formula	case	method	remark	result
reaction Ru(cod)(CO)3* + O* → Ru(CO)3* + cyclo[CH(O)CH2CH2CHCHCH2CH2CH]* on Ru(0001)	cod: 1,5-cyclooctadiene	rev-vdW-DF2	this method puts whole depositions too far uphill; a ligand is bound by another atom than usual	reaction energy with each species adsorbed separately 0.70 eV
the reaction SiClF* → SiF* + Cl* on Si-terminated NbSi2(10-12)	-	rev-vdW-DF2	not checked against measurements	reaction energy with each species adsorbed separately -0.79 eV
Si28B24N54C8H10 model of amorphous SiBCN with 8 at.% hydrogen	reaction B-C + H2O → B-OH + H-C of one molecule with one B-C bond, mean value for 3 representative bonds	r2SCAN on r2SCAN+rVV10 geometries	the same calculation in r2SCAN+rVV10 missed its lab check on reaction energies; the glass is a bond-switching model; this glass's gap and easiest reactions may be those of defects; many such bonds gave no path	energy of reaction from the separated gas molecule and glass, negative when energetically favored -0.09 eV
the reaction CH2CCH* → CHCCH* + H* on Si-terminated hexagonal MoSi2(10-11)	-	RPBE//rev-vdW-DF2	not checked against measurements	reaction energy with each species adsorbed separately -0.11 eV
surface reaction SiH3N(C(CH3)(NCH3))(CH3)(ads) → Me-amd(ads) + SiH3(ads) on δ-Ni2Si(100) (Ni termination, b < a < c)	Me-amd: N,N'-dimethylacetamidinate	r2SCAN+rVV10//rev-vdW-DF2	not checked against measurements	reaction energy with each species adsorbed separately -0.54 eV
clean Si(001)-2×1	reaction Si2H6(g) → Si2H5* + H* (dissociative adsorption) at neighbouring atoms of two dimers in one row (bare Ge and bare Ge), 2.36 nm² cell	HSE06-D3(BJ)//r2SCAN+rVV10	not checked against measurements; a state with two lone dangling bonds may have a lower, spin-polarized form	energy of the product relative to the separated reactants -1.90 eV
loss of one H atom from adsorbed CH3C(CH3)O to the Mo(110) surface, leaving CH3C(CH2)O* and H*	-	r2SCAN+rVV10//rev-vdW-DF2	not checked against measurements	reaction energy with each species adsorbed separately -0.73 eV
the reaction Si(CH3)2(N(C(CH3)(NCH3))(CH3))* → Me-amd* + Si(CH3)2* on Ni(111)	Me-amd: N,N'-dimethylacetamidinate	r2SCAN+rVV10//rev-vdW-DF2	not checked against measurements	reaction energy with each species adsorbed separately -0.05 eV
reaction cyclo[CH(SiH)CHCHCHCH]* → cyclo[CH(Si)CHCHCHCH]* + H* on Si-terminated C49-TiSi2(021) (axes a < c < b)	-	rev-vdW-DF2	not checked against measurements	reaction energy with each species adsorbed separately -0.08 eV
clean tungsten (110) surface	reaction Mo(CO)6 → Mo(CO)5* + CO* at a full inhibitor layer of aniline (bound by aniline → C6H6N* + ½ H2; 2.0 per nm²), less one molecule per cell,, simulation cell cross-section 1.48 nm²	rev-vdW-DF2//r2SCAN+rVV10	not checked against measurements; other bonds change too	reaction energy from the separated reactants to the adsorbed products -5.60 eV
β-Si3N4(0001) without adsorbates	reaction HfCl3* → HfCl2* + Cl* (further dissociation; following HfCl4 → HfCl3* + Cl*; the grafted Hf is bonded to three N of the surface), periodic surface cell, 1.50 nm²	HSE06-D3(BJ)//r2SCAN+rVV10	not checked against measurements	net energy change on reaction, ΔE 0.34 eV
reaction Ti(HI)N* → TiN* + HI* on N/Ti-terminated TiN(100)	-	rev-vdW-DF2	this method puts whole depositions too far uphill	reaction energy with each species adsorbed separately 0.41 eV
elementary step *Al(N(CH3)3) → *Al + *N(CH3)3 on the Al termination of Al3Ta(110)	-	optB88-vdW//rev-vdW-DF2	this method puts whole depositions too far uphill	reaction energy with each species adsorbed separately -0.47 eV
Rh(C2H5)(PF3)2* + H* → Rh(PF3)2* + C2H6* step on the (111) surface of Rh	-	optB88-vdW//rev-vdW-DF2	this method puts whole depositions too far uphill	reaction energy with each species adsorbed separately -0.03 eV
the reaction AlH2(N(CH3)3)* → AlH(N(CH3)3)* + H* on Ir(111)	-	RPBE//rev-vdW-DF2	this method puts whole depositions too far uphill; a bond is so stretched that an adsorbate may be little more than its pieces	reaction energy with each species adsorbed separately -0.04 eV
bare amorphous Al2O3	reaction Ru(EtCp)2 → Ru(EtCp)* + EtCp* (Ru(EtCp)2 = bis(ethylcyclopentadienyl)ruthenium), 1.11 nm² cell	ωB97M-V//r2SCAN+rVV10	not checked against measurements; one patch of a glass that a learned potential made	reaction energy from the separated reactants to the adsorbed products 0.23 eV